AlAsO4 (space group I41md), compare: structure by RPBE against the same structure relaxed again → relative energy ΔE_RPBE with respect to the trial's reported lower-energy structure 153 meV atom⁻¹